The (100) surface plane of orthorhombic NiLa3 (space group Pnma, no. 62) (10.5 Å thick) was studied in AM05, where its computed VBM–CBM gap equals 0.0 eV.
Within r2SCAN, the (100) surface plane of monoclinic CoSc5 (space group C2/m, no. 12) (20.3 Å thick) is found to have a mean nearest-neighbour distance of 2.754 angstrom, a film thickness measured between the outermost atomic centers of 18.55 angstrom and a shortest interatomic contact of 2.578 angstrom.
Within r2SCAN, monoclinic GaZn5Ca6 (space group C2/m, no. 12) is found to have a unit-cell parameter a of 5.129 angstrom, a b-axis length of 15.40 angstrom and a lattice constant c of 7.394 angstrom.
trigonal Ge4Ga4Bi4SeS3 (space group P3m1, no. 156) was studied in HSE06+D3, where its energy of mixing ΔE_mix (reference states: GeGaBiSe and GeGaBiS, both in space group P3m1) equals -0.762 meV/atom.